Crystal, Symmetry, Functional, Result, experimental value
BaLaAuTe3, Cmcm, r²SCAN+rVV10 shifted to the HSE06 gap, computed onset above band gap 0.58 eV; onset of direct absorption at 10 per μm 2.62 eV; direct absorption at 589 nm 2.1 per μm; efficiency of an ideal solar cell 0.5 μm thick by direct absorption 16.7 %, -
AgO, P42/mmc, r2SCAN, density 7.08 g/cm³, AgO (P21/c): density = 7.5 g/cm³ (298 K)